Calculated properties

| compound | case | method | remark | C_Q (e²qQ/h) of ¹¹⁵In [MHz] |
|---|---|---|---|---|
| a-InGaZnO4 at a low density of 5.53 g/cm³ | In atom (bonded to 6 O; 3.68 Å from the defect) at an O vacancy (charge +2; the missing O was bonded to 3 In and 1 Ga; nearest metals In at 1.7 Å, Ga at 2.5 Å, In at 2.5 Å, In at 2.6 Å and Zn at 3.0 Å) | LAK on r2SCAN geometries | such values missed their lab check, which had only other elements; a learned potential made the glass; includes a lasting rearrangement of the glass | 271 |